Computed values

RPBE on r2SCAN geometries predicts that interstitial cobalt diffusion in TaB2 (tantalum diboride) (No. 191) (remark: not checked against measurements) has a migration barrier (within the (001) plane) of 3.01 eV, a migration barrier (in all three dimensions) of 3.18 eV, a solution energy at the highest saddle (against bulk Co) of 6.81 eV, an energy of the true interstitial above the lowest form, where it takes a host atom's site of 2.77 eV and a migration barrier as a true interstitial, never resting on a host atom's site of 0.24 eV.
HSE06 gives K migration by the interstitial mechanism in diamond cubic Si (Fd-3m) (path: the lowest for long-range travel, charge +1) a migration barrier of 1.52 eV.
r2SCAN gives Na migration by the interstitial mechanism in Cu2O (Pn-3m) (path: the lowest for long-range travel, charge +1) (remark: not checked against measurements) a migration barrier of 0.16 eV, a migration volume (positive if pressure raises the barrier) of -1.1 Å³, a slope of the migration barrier with tensile biaxial strain in the (001) plane (minimum over orientations) of -32 meV/%, a slope of the migration barrier with tensile biaxial strain in the (001) plane (maximum over orientations) of 71 meV/%, a slope of the migration barrier with tensile strain under uniaxial stress along [110] (minimum over orientations) of -31 meV/% and a slope of the migration barrier with tensile strain under uniaxial stress along [110] (maximum over orientations) of 24 meV/%.
optB86b-vdW on r2SCAN geometries gives vacancy-assisted sodium migration in TaSi2 (tantalum disilicide) (No. 180) (on Si's site, paired with a vacancy of Si) (remark: not checked against measurements; activation energies built on it missed their lab check) a migration barrier (along [001]) of 1.29 eV, a upper bound on the migration barrier (in all three dimensions) of 1.54 eV and a top of the highest hop in which the guest moves (above the lowest guest-vacancy pair) of 0.09 eV.